Simulation summary

[PBE+D3] PbSi₂C₃(100) slab [Imm2], 6.5 Å thick (remark: doubtful: it includes the strain energy of another functional's geometry): specific surface energy = 2.2 J m⁻²
[MEAM (force field)] L10 NiPt (remark: doubtful: the cell and its end members may not have kept one structure): mixing enthalpy (reference states: Pt and Ni, both in space group Fm3̄m) = -156.2 meV per atom
[DFT (PBEsol)] In₄AlAs₂Sb₃ [Cm], neutral Al interstitial, supercell size: 30 atoms, reference: pure elements: formation enthalpy = 1.6 eV
[HSE06@PBE] Mg₃CdZn₂O₆ (magnesium cadmium zinc oxide) [Cm], neutral Mg-on-Zn antisite defect (site 2 of 2), 36-atom simulation cell: theoretical largest gap near EF = 3.035 eV, theoretical energy of the lowest unoccupied state relative to the highest occupied state = 3.035 eV